First-principles data

Compound  Space group  Method  Result
tetragonal Al3Fe2Si  P4mm  DFT-r2SCAN  cell volume per atom 12 Å³ per atom
LiSbO2  C2/c  DFT-HSE06  calculated lowest direct bandgap 3.22 eV
perovskite BiO3Sr  -  DFT-r2SCAN  ρ 7.39 g/cm³; decomposition energy (negative if stable) -3 meV atom⁻¹; cohesive energy of the solid 4.52 eV atom⁻¹
TbOBr  R-3m  DFT-r2SCAN  electron density-of-states effective mass 2.83 m₀; valence-band DOS effective mass 3.02 m₀; minimum CB to CB+1 separation ΔE_min around the CBM 0.65 eV; electron effective mass in the lightest direction 0.59 m₀; splitting between the spin-up and spin-down conduction band minima 0.00 eV; splitting between the lowest and next conduction bands at the conduction band minimum 0.69 eV